Calculations on Ta5 cluster on defective freestanding 1L-MoS₂, with 1 of every 16 top-face S atoms missing (most stable cluster geometry obtained, surface reaction not included) with PBEsol (remark: the same calculation in r2SCAN+rVV10 missed its lab check; each separated part has a vacancy of its own; rests on an intact structure that is metastable against reacting with the surface) yield an Eb/n relative to isolated adatoms (positive = attractive) of -0.15 eV, an E_detach (one atom to an isolated adatom) of -0.38 eV and an energy required to break up into separate 3- and 2-atom clusters on the surface of 0.89 eV. With r2SCAN+rVV10, we obtain for Cu6 cluster adsorbed on monolayer MoTe₂ (most stable cluster geometry obtained, surface reaction not included) (remark: this method missed its lab check) an Eb/n relative to isolated adatoms (positive = attractive) of 0.90 eV, a formation energy per atom relative to the bulk metal of 1.49 eV, an E_bind per atom, free-atom reference (positive = stable) of 2.65 eV, an energy required to break up into separate 4- and 2-atom clusters on the surface of 2.39 eV and an energy required to break up into separate 3- and 3-atom clusters on the surface of 2.49 eV.